Computed values

compound; case; theory; remark; result
Al replacing Si at the (211) twin in C11b-structured MoSi2; Γ = 1/0.85 atoms/nm²; PBEsol; not checked against measurements; ΔE_seg for the lowest-energy segregation site, bulk MoSi2 substitutional reference (negative = attractive) -0.62 eV
C substituting for Si at the coincidence interface of tetragonal MoSi2(110) with Si-terminated 3C-SiC(111); substituting on the most compressed Si site, one solute atom per 0.71 nm², matched at 4:9 surface cells, rotated by 0.1°, SiC strained by -2% and -2.3%; r2SCAN; "not checked against measurements; an idealized interface, with no sites tried inside the SiC; a lower, rearranged form isn't counted"; E_seg relative to a substitutional site in bulk MoSi2 (negative if bound) -0.36 eV